{"formula": "rhombohedral TlAg2RhBr6", "sg": "R-3", "xc": "r2SCAN with spin–orbit coupling", "valence-band spin splitting [meV]": 0.00, "valence-band spin-splitting constant [eV Å]": 0.00, "conduction-band spin splitting [meV]": 0.00, "SOC-induced spin-splitting parameter α (conduction band) [eV Å]": 0.00}